| Formula | Space group | Case | Functional | Remark | Isotropic hyperfine parameter a for ¹⁷O [MHz] | ¹⁷O axial hyperfine parameter b with A∥ = a + 2b [MHz] | Quadrupolar coupling constant χ of oxygen-17 [MHz] | Local spin population from Voronoi analysis [electrons] |
|---|---|---|---|---|---|---|---|---|
| HfO$_{2}$ (hafnia) | #29 | missing O atom next to a N atom occupying an O lattice site, charge 0, spin 1/2, on the O site with 3 Hf at a mean 2.10 Å and the O site with 4 Hf at a mean 2.18 Å, about C1 symmetry, nucleus: O with 3 Hf at 2.06 to 2.15 Å, 2.1 Å from the atom with the most spin | DD-PBE0 on HSE06 geometries | the electron may be partly the host's own | -11.3 | -3.18 | 1.19 | 0.046 |
| alpha-quartz SiO2 | P3221 | interstitial C, charge -1, spin 1/2, about C1 symmetry, nucleus: O with 2 Si at 1.60 to 1.63 Å, 2.83 Å from the atom with the most spin | DD-PBE0 on HSE06 geometries | - | -10.8 | -1.89 | -5.11 | 0.013 |